- MgZnO2 (space group I-42d, No. 122): DFT-r2SCAN (remark: without LO-TO splitting) highest zone-center phonon frequency 553 cm-1
- CaScCu2Pb2 (space group P-3m1, No. 164), (0001)-plane biaxial strain: +1%: DFT-PBEsol (remark: without LO-TO splitting) highest zone-center phonon frequency 217 cm-1